According to LAK on r²SCAN geometries, a Zn atom (bonded to 4 O; 3.95 Å from the defect) at interstitial H (charge -1; as a hydroxyl; nearest metals Zn at 2.4 Å, Ga at 2.6 Å, In at 2.6 Å, In at 2.9 Å and Zn at 3.2 Å) in amorphous-phase InGaZnO4 (remark: such values missed their lab check; a learned potential made the glass; it may ionize in a larger cell; metals trap two of the electrons, and in HSE06 such forms are almost never as stable as charge +1; includes a lasting rearrangement of the glass; the sign means little, as η is near 1) has a QCC C_Q for Zn-67 of 20.6 MHz.